DFT results

* AcFe2Ge2 in I4/mmm: PBEsol B<sub>0</sub> 109 GPa
* PrZn3MnN4 in P-1: r2SCAN (remark: 4f levels left out) theoretical energy gap 0.2 eV
* Cu<sub>5</sub>FeRh<sub>6</sub>O<sub>13</sub> in P-6m2, no. 187: r²SCAN+U (remark: the magnetic order is undecided) net magnetization 0.0 Bohr magnetons per atom
* LaY<sub>2</sub>P<sub>3</sub> in P2<sub>1</sub>/m, no. 11: r²SCAN+rVV10 net magnetization 0.0 Bohr magnetons per atom